First-principles data

PBEsol at r²SCAN's lattice predicts that a complex of copper substituting for zinc and sodium substituting for zinc in B4 zinc monoxide (charge -1, Cs symmetry) has a mean distance from Na to 4 O neighbours (for the defect's Na) of 2.203 Å.